DFT results

non-crystalline In-Ga oxide of metal composition In:Ga = 2:1, In atom (bonded to 5 O; 3.56 Å from the defect) at interstitial H (charge -1; as H on metal; nearest metals In at 1.8 Å, In at 2.3 Å, Ga at 2.5 Å, In at 3.2 Å and Ga at 3.5 Å); r²SCAN (remark: such values missed their lab check, which had only other elements; a learned potential made the glass; usually not the lowest form at this charge); ¹¹⁵In quadrupolar coupling constant C_Q: 367 MHz; η (EFG): 0.08
a-InGaZnO (In:Ga:Zn = 2:1:2), In atom (bonded to 5 O; 3.95 Å from the defect) at an O vacancy holding two H (charge 0; as two H on metals; the missing O was bonded to 1 In, 1 Ga and 1 Zn; nearest metals Ga at 1.7 Å, Zn at 2.1 Å, In at 2.2 Å, Zn at 3.4 Å and Ga at 3.5 Å); HSE06 on r2SCAN geometries (remark: such values missed their lab check, which had only other elements; a learned potential made the glass); ¹¹⁵In quadrupolar coupling constant C_Q: 318 MHz
amorphous In-Ga-Zn oxide (In:Ga:Zn = 3:2:1), In atom (bonded to 5 O at 2.06 to 2.32 Å) (the lower in coupling of 2 such), defect-free, quenched sample 7; LAK on r2SCAN geometries (remark: such values missed their lab check, which had only other elements; a learned potential made the glass); ¹¹⁵In quadrupolar coupling constant C_Q: -342 MHz
amorphous In2O3, In atom (bonded to 6 O; 3.41 Å from the defect) at an O vacancy holding one H (charge +1; as H on metal; the missing O was bonded to 4 In; nearest metals In at 2.0 Å, In at 2.4 Å, In at 2.5 Å, In at 2.6 Å and In at 3.4 Å); LAK on r2SCAN geometries (remark: such values missed their lab check, which had only other elements; a learned potential made the glass); ¹¹⁵In quadrupolar coupling constant C_Q: 126 MHz
non-crystalline In-Zn oxide of metal composition In:Zn = 5:1, In atom (neighbours O at 2.07, 2.08, 2.12, 2.19 and 2.28 Å; nearest metal In at 3.18 Å; 2.79 Å from the defect) at interstitial H (charge +1; as a hydroxyl; nearest metals In at 2.4 Å, In at 2.6 Å, Zn at 2.8 Å, In at 2.8 Å and In at 2.8 Å); r²SCAN (remark: such values missed their lab check, which had only other elements; a learned potential made the glass; the sign means little, as η is near 1); ¹¹⁵In quadrupolar coupling constant C_Q: 127 MHz; η (EFG): 0.96
a-InGaZnO (In:Ga:Zn = 3:1:1), In atom (bonded to 6 O; 3.71 Å from the defect) (the lower in coupling of 2 such) at an O vacancy holding one H (charge -1; as H on metal; the missing O was bonded to 2 In, 1 Ga and 1 Zn; nearest metals Zn at 2.0 Å, Ga at 2.1 Å, In at 2.3 Å, In at 2.5 Å and In at 3.2 Å); HSE06 on r2SCAN geometries (remark: such values missed their lab check, which had only other elements; a learned potential made the glass; it may ionize in a larger cell; metals trap two of the electrons, and in HSE06 such forms are almost never as stable as charge +1); ¹¹⁵In quadrupolar coupling constant C_Q: -99 MHz
non-crystalline In-Ga oxide of metal composition In:Ga = 3:1, In atom (bonded to 6 O at 2.02 to 2.60 Å), quenched sample no. 7, free of defects; LAK on r2SCAN geometries (remark: such values missed their lab check, which had only other elements; a learned potential made the glass); ¹¹⁵In quadrupolar coupling constant C_Q: 346 MHz
a-InGaZnO (In:Ga:Zn = 3:1:2), In atom (bonded to 6 O; 3.43 Å from the defect) at interstitial H (charge +1; as a hydroxyl; nearest metals In at 2.5 Å, Ga at 2.5 Å, In at 2.6 Å, In at 2.7 Å and Zn at 2.8 Å); HSE06 on r2SCAN geometries (remark: such values missed their lab check, which had only other elements; a learned potential made the glass); ¹¹⁵In quadrupolar coupling constant C_Q: 117 MHz
a-InGaZnO (In:Ga:Zn = 5:1:6), In atom (bonded to 6 O; 2.64 Å from the defect) at interstitial H (charge -1; as a hydroxyl; nearest metals In at 2.6 Å, In at 2.6 Å, In at 2.6 Å, Ga at 2.7 Å and Zn at 2.9 Å); HSE06 on r2SCAN geometries (remark: such values missed their lab check, which had only other elements; a learned potential made the glass; it may ionize in a larger cell; metals trap two of the electrons, and in HSE06 such forms are almost never as stable as charge +1; includes a lasting rearrangement of the glass); ¹¹⁵In quadrupolar coupling constant C_Q: -341 MHz
non-crystalline In-Ga oxide of metal composition In:Ga = 1:1, In atom (bonded to 6 O; 3.64 Å from the defect) at an O vacancy (charge 0; the missing O was bonded to 2 In and 1 Ga; nearest metals Ga at 1.6 Å, In at 2.0 Å, In at 2.3 Å, In at 3.6 Å and In at 3.7 Å); LAK on r2SCAN geometries (remark: such values missed their lab check, which had only other elements; a learned potential made the glass); ¹¹⁵In quadrupolar coupling constant C_Q: 194 MHz
non-crystalline In-Zn oxide of metal composition In:Zn = 2:1, In atom (with a share of the trapped electrons; neighbours O at 2.19, 2.20, 2.21 and 2.21 Å; nearest metal Zn at 2.62 Å; 3.95 Å from the defect) at interstitial H (charge -1; as a hydroxyl; nearest metals Zn at 2.5 Å, In at 2.6 Å, In at 2.6 Å, Zn at 2.7 Å and In at 2.9 Å); r²SCAN (remark: such values missed their lab check, which had only other elements; a learned potential made the glass; it may ionize in a larger cell; metals trap two of the electrons, and in HSE06 such forms are almost never as stable as charge +1; includes a lasting rearrangement of the glass); ¹¹⁵In quadrupolar coupling constant C_Q: -99 MHz; η (EFG): 0.31
a-InGaZnO (In:Ga:Zn = 10:1:1), In atom (with a share of the trapped electrons; neighbours O at 2.16, 2.18 and 2.19 Å; nearest metal In at 3.20 Å; 1.82 Å from the defect) at an O vacancy (charge 0; the missing O was bonded to 4 In; nearest metals In at 1.8 Å, In at 2.0 Å, In at 2.4 Å, In at 2.7 Å and In at 3.9 Å); HSE06 on r2SCAN geometries (remark: such values missed their lab check, which had only other elements; a learned potential made the glass); ¹¹⁵In quadrupolar coupling constant C_Q: -328 MHz; η (EFG): 0.49